First-principles data

We ran r²SCAN+rVV10 on an O atom (bonded to 3 Ta of the surface) of reacted HCOOH (split into CH2O (on Ta) and O (on Ta)) on bare θ-TaN(0001), ending in Ta (coverage 1.12 per nm²) (remark: the surface is metastable, as it has a lower form; other products may be lower) and found that its shortest bond length O-Ta (to the surface) is 2.00 Å, its longest bond length O-Ta (to the surface) is 2.14 Å and its height above the adsorbate-free surface's top heavy atom is 1.2 Å.